Computed values

At the PBEsol ΔSCF on HSE06 geometries level, a Si atom (bonded to 3 O at 1.61 to 1.66 Å and 1 Si at 2.41 Å; 1.3 Å from the defect's centre; 3.6 Å into the amorphous SiO2 from the interface at the Si face (0001) of 4H-SiC) at an O vacancy (charge +2; 2.7 Å into the amorphous SiO2 from the interface at the Si face (0001) of 4H-SiC) in a stack of 4H-SiC/SiO2 heterostructure formed on the polar faces (remark: atoms' shifts narrowly missed their lab check; one small model of the interface; the frozen core made Si's shifts 12% too large in test molecules; not converged with the cell's size) shows a core-level Si 2p binding-energy shift (relative to the same atom without the defect) of -0.19 eV and an initial-state part of the Si 2p shift (relative to the same atom without the defect) of 0.29 eV. According to HSE06 ΔSCF, a Si atom (bonded to 1 H at 1.52 Å and 4 O at 1.70 to 1.72 Å; bonded to the added H; 5.4 Å into the amorphous SiO2 from the interface) at interstitial H (charge -1; 5.1 Å into the amorphous SiO2 from the interface) in a stack of SiO2 on Si(001) under 1.5% biaxial compression (remark: atoms' shifts narrowly missed their lab check; one small model of the interface; the frozen core made Si's shifts 12% too large in test molecules) has a core-level Si 2p binding-energy shift (relative to the same atom without the defect) of -2.23 eV.